Computed values

When the removal of one surface atom as NF3(g) on initially bare ZrN(100), after adsorbing 19.1 F per nm² (0.84 nm² cell) is calculated with r2SCAN+rVV10 (remark: not checked against measurements; a rebuilt layer, which a real surface needn't reach; an upper bound; the slab may be too thin), the removal energy (at the easiest site found, with any ligands taken from the surface) is 11.52 eV.

When the removal of one surface atom as CBr4(g) on (11-20) face of 4H-SiC, initially bare, after adsorbing 7.5 HBr per square nanometre (surface area of 1.07 nm² per cell) is calculated with HSE06//r2SCAN+rVV10 (remark: not checked against measurements; an upper bound), the removal energy (at the easiest site found, with any ligands taken from the surface) is 10.05 eV.

When the removal of one surface atom as SiCl3(g) on clean (2×2) adatom-reconstructed Si(111) surface, with rest atoms, after uptake of 10.4 Cl atoms/nm² (surface area of 1.53 nm² per cell) is calculated with rev-vdW-DF2//r2SCAN+rVV10 (remark: not checked against measurements; a rebuilt layer, which a real surface needn't reach; an upper bound), the removal energy (at the easiest site found, with any ligands taken from the surface) is 2.49 eV.

When the removal of one surface atom as GaBr3(g) on initially bare GaN(10-10) with 1.0 N per nm² removed and 3 Br put in place of each (surface area of 0.99 nm² per cell) is calculated with rev-vdW-DF2//r2SCAN+rVV10 (remark: not checked against measurements; an upper bound), the removal energy (at the easiest site found, with any ligands taken from the surface) is 4.73 eV.

When the removal of one surface atom as Ir(g) on initially unpassivated iridium (100) surface with oxygen adsorbed to an areal density of 13.6 atoms/nm² (surface area of 1.18 nm² per cell) is calculated with RPBE//r2SCAN+rVV10 (remark: not checked against measurements; an upper bound), the removal energy (at the easiest site found, with any ligands taken from the surface) is 8.28 eV.

When the removal of one surface atom as NH3(g) on rearranged bare β-Si3N4(0001) after HF adsorption to a coverage of 4.7 nm⁻² (surface area of 1.50 nm² per cell) is calculated with HSE06//r2SCAN+rVV10 (remark: not checked against measurements; a rebuilt layer, which a real surface needn't reach; an upper bound), the removal energy (at the easiest site found, with any ligands taken from the surface) is 5.88 eV.

When the removal of one surface atom as Rh(g) on initially unpassivated rhodium (100) surface with sulfur adsorbed to an areal density of 3.5 atoms/nm² (surface area of 1.15 nm² per cell) is calculated with RPBE//r2SCAN+rVV10 (remark: not checked against measurements; an upper bound), the removal energy (at the easiest site found, with any ligands taken from the surface) is 5.73 eV.

When the removal of one surface atom as YBr3(g) on (111)-oriented bixbyite-phase Y2O3 with HBr adsorbed on its previously bare surface at an areal density of 3.1 nm⁻² (surface area of 1.94 nm² per cell) is calculated with RPBE//r2SCAN+rVV10 (remark: not checked against measurements; a rebuilt layer, which a real surface needn't reach; an upper bound), the removal energy (at the easiest site found, with any ligands taken from the surface) is 4.63 eV.

We ran RPBE//r2SCAN+rVV10 on the removal of one surface atom as GeS(g) on initially bare Ge(100), with buckled dimers (p(2×2)), after adsorbing 6.3 S per nm² (1.28 nm² cell) (remark: not checked against measurements; a rebuilt layer, which a real surface needn't reach; an upper bound) and found that its removal energy (at the easiest site found, with any ligands taken from the surface) is 1.06 eV.

We ran rev-vdW-DF2//r2SCAN+rVV10 on the removal of one surface atom as AsCl3(g) on initially bare In0.5Ga0.5As(110), after adsorbing 11.0 Cl per nm² (1.46 nm² cell) (remark: not checked against measurements; a rebuilt layer, which a real surface needn't reach; an upper bound; the alloy is an ordered stand-in) and found that its removal energy (at the easiest site found, with any ligands taken from the surface) is 1.97 eV.

When the removal of one surface atom as CF(g) on diamond(100)-(2×1), with one H on each dimer atom, after replacing 7.9 H per nm² by F (surface area of 1.01 nm² per cell) is calculated with rev-vdW-DF2//r2SCAN+rVV10 (remark: not checked against measurements; an upper bound), the removal energy (at the easiest site found, with any ligands taken from the surface) is 9.14 eV.

When the removal of one surface atom as NH3(g) on AlN(0001) (0.75 ML OH and 0.25 ML H2O filling the Al top sites) + 8.0 HF adsorbed per nm² (surface area of 1.00 nm² per cell) is calculated with HSE06//r2SCAN+rVV10 (remark: not checked against measurements; a rebuilt layer, which a real surface needn't reach; an upper bound; the polar slab has an unscreened field; the starting surface has a lower form), the removal energy (at the easiest site found, with any ligands taken from the surface) is 1.92 eV.

We ran RPBE//r2SCAN+rVV10 on the removal of one surface atom as H2O(g) on rearranged form of amorphous Ta2O5 with OH, after adsorbing 6.3 HCl per nm² (1.27 nm² cell) (remark: not checked against measurements; a rebuilt layer, which a real surface needn't reach; an upper bound; one patch of a glass that a learned potential made; the starting surface has a lower form) and found that its removal energy (at the easiest site found, with any ligands taken from the surface) is 0.16 eV.

When the removal of one surface atom as WO2F2(g) on initially bare m-WO3(001) after substitution of 5.5 O/nm² by 2 F per O removed (surface area of 1.08 nm² per cell) is calculated with RPBE//r2SCAN+rVV10 (remark: not checked against measurements; a rebuilt layer, which a real surface needn't reach; an upper bound), the removal energy (at the easiest site found, with any ligands taken from the surface) is -0.08 eV.

We ran RPBE//r2SCAN+rVV10 on the removal of one surface atom as GaBr(g) on initially clean GaAs(110) after adsorption of 5.9 Br atoms per nm² (surface area of 1.35 nm² per cell) (remark: not checked against measurements; a rebuilt layer, which a real surface needn't reach; an upper bound) and found that its removal energy (at the easiest site found, with any ligands taken from the surface) is 1.07 eV.

When the removal of one surface atom as ZnBr2(g) on initially bare wurtzite ZnO(10-10), after replacing 3.0 O per nm² by 2 Br each (1.34 nm² cell) is calculated with rev-vdW-DF2//r2SCAN+rVV10 (remark: not checked against measurements; a rebuilt layer, which a real surface needn't reach; an upper bound), the removal energy (at the easiest site found, with any ligands taken from the surface) is 2.18 eV.

We ran rev-vdW-DF2//r2SCAN+rVV10 on the removal of one surface atom as H2O(g) on rearranged model of free-OH-bearing amorphous SiO2 with HF adsorbed at an areal density of 5.5 nm⁻² (surface area of 1.45 nm² per cell) (remark: not checked against measurements; a rebuilt layer, which a real surface needn't reach; an upper bound; one patch of a glass that a learned potential made) and found that its removal energy (at the easiest site found, with any ligands taken from the surface) is 0.52 eV.

We ran RPBE//r2SCAN+rVV10 on the removal of one surface atom as AuCl3(g) on initially unpassivated gold (100) surface with chlorine adsorbed to an areal density of 11.9 atoms/nm² (surface area of 1.34 nm² per cell) (remark: not checked against measurements; a rebuilt layer, which a real surface needn't reach; an upper bound) and found that its removal energy (at the easiest site found, with any ligands taken from the surface) is 0.64 eV.

When the removal of one surface atom as SiI4(g) on CoSi2(111) with an Si-Co-Si surface trilayer, originally bare, with an adsorbed I density of 8.2 atoms nm⁻² (surface area of 1.10 nm² per cell) is calculated with r2SCAN+rVV10 (remark: not checked against measurements; an upper bound), the removal energy (at the easiest site found, with any ligands taken from the surface) is 3.87 eV.

When the removal of one surface atom as TaF5(g) on cubic TaN(100), bare before modification, with each of 2.6 N per nm² replaced by 3 F (surface area of 0.77 nm² per cell) is calculated with RPBE//r2SCAN+rVV10 (remark: not checked against measurements; an upper bound; r2SCAN+rVV10's magnetism here may be an artefact; the starting surface has a lower form), the removal energy (at the easiest site found, with any ligands taken from the surface) is 0.93 eV.

We ran RPBE//r2SCAN+rVV10 on the removal of one surface atom as H2O(g) on bare rutile SnO2(110) after adsorption of 9.3 H per nm² (surface area of 1.29 nm² per cell) (remark: not checked against measurements; a rebuilt layer, which a real surface needn't reach; an upper bound; sensitive to the slab's thickness) and found that its removal energy (at the easiest site found, with any ligands taken from the surface) is 0.33 eV.

When the removal of one surface atom as Ru(g) on initially unpassivated ruthenium (10-10) surface with hydrogen adsorbed to an areal density of 1.1 atoms/nm² (surface area of 0.92 nm² per cell) is calculated with r2SCAN+rVV10 (remark: not checked against measurements; an upper bound; its electronic state is in doubt; r2SCAN+rVV10's magnetism here may be an artefact), the removal energy (at the easiest site found, with any ligands taken from the surface) is 7.94 eV.

When the removal of one surface atom as GeF4(g) on previously adsorbate-free (110) face of rutile-structure GeO2 in which 2 fluorine atoms take the place of each of 8.4 oxygen atoms per nm² (surface area of 1.07 nm² per cell) is calculated with r2SCAN+rVV10 (remark: not checked against measurements; an upper bound; sensitive to the slab's thickness), the removal energy (at the easiest site found, with any ligands taken from the surface) is 1.28 eV.

We ran RPBE//r2SCAN+rVV10 on the removal of one surface atom as Ag(g) on initially unpassivated silver (111) surface with hydrogen adsorbed to an areal density of 10.4 atoms/nm² (surface area of 0.86 nm² per cell) (remark: not checked against measurements; an upper bound) and found that its removal energy (at the easiest site found, with any ligands taken from the surface) is 2.35 eV.

We ran RPBE//r2SCAN+rVV10 on the removal of one surface atom as SrCl2(g) on clean SrO-terminated tetragonal SrTiO3(001) surface after substitution of 5.0 O nm⁻² by 2 Cl each (surface area of 1.21 nm² per cell) (remark: not checked against measurements; a rebuilt layer, which a real surface needn't reach; an upper bound) and found that its removal energy (at the easiest site found, with any ligands taken from the surface) is 1.95 eV.

When the removal of one surface atom as NiO(g) on initially clean NiSi(010) (Pnma setting, b the shortest axis) after adsorption of 21.3 O/nm² (surface area of 1.13 nm² per cell) is calculated with r2SCAN+rVV10 (remark: not checked against measurements; a rebuilt layer, which a real surface needn't reach; an upper bound; the starting surface has a lower form), the removal energy (at the easiest site found, with any ligands taken from the surface) is 9.10 eV.

When the removal of one surface atom as AlBr3(g) on initially bare amorphous Al2O3, after replacing 2.7 O per nm² by 2 Br each (1.11 nm² cell) is calculated with RPBE//r2SCAN+rVV10 (remark: not checked against measurements; a rebuilt layer, which a real surface needn't reach; an upper bound; one patch of a glass that a learned potential made), the removal energy (at the easiest site found, with any ligands taken from the surface) is 2.49 eV.

When the removal of one surface atom as TiBr4(g) on otherwise bare anatase TiO2(001) slab carrying 5.5 adsorbed HBr per nm² (surface area of 1.28 nm² per cell) is calculated with r2SCAN+rVV10 (remark: not checked against measurements; a rebuilt layer, which a real surface needn't reach; an upper bound; the starting surface has a lower form), the removal energy (at the easiest site found, with any ligands taken from the surface) is 3.38 eV.

We ran RPBE//r2SCAN+rVV10 on the removal of one surface atom as Nb(g) on bare Nb(110) (0.92 nm² cell) (remark: not checked against measurements; an upper bound) and found that its removal energy (at the easiest site found, with any ligands taken from the surface) is 7.62 eV.

We ran HSE06//r2SCAN+rVV10 on the removal of one surface atom as MgBr2(g) on hydroxylated (111) surface of MgO bearing 13.1 bridging OH groups per nm², following replacement of 3.3 of these groups per nm² with bromine (surface area of 0.92 nm² per cell) (remark: not checked against measurements; an upper bound) and found that its removal energy (at the easiest site found, with any ligands taken from the surface) is 4.45 eV.

We ran RPBE//r2SCAN+rVV10 on the removal of one surface atom as H2O(g) on initially bare amorphous HfO2, after adsorbing 7.5 HCl per nm² (1.20 nm² cell) (remark: not checked against measurements; a rebuilt layer, which a real surface needn't reach; an upper bound; one patch of a glass that a learned potential made) and found that its removal energy (at the easiest site found, with any ligands taken from the surface) is 0.32 eV.

When the removal of one surface atom as GeH2(g) on Si0.5Ge0.5(100) p(2×2) buckled-dimer surface with 13.1 H atoms nm⁻² adsorbed on the initially clean surface (surface area of 1.23 nm² per cell) is calculated with RPBE//r2SCAN+rVV10 (remark: not checked against measurements; a rebuilt layer, which a real surface needn't reach; an upper bound; one random arrangement of the alloy), the removal energy (at the easiest site found, with any ligands taken from the surface) is 2.05 eV.